Computed values

At the DFT-r2SCAN level, Na_{Ga} in wurtzite gallium nitride (#186) (net spin 2 μB at charge 0 and 1 μB at charge -1) (remark: from an extrapolated curve; such barriers missed their lab check, and real ones can be far lower) shows a classical barrier for hole capture at charge state -1 (configuration-coordinate diagram) of 0.06 eV.